DFT results

Task: estimate the r²SCAN, of the electrons alone, at long wavelengths result for CsVWO6 [P1].
Answer: refraction index 2.227 and birefringence δ 0.109